Ca8Zn6AlCd (space group Cmmm)
functional: PBEsol
cell volume per atom: 24.0 Å^3/atom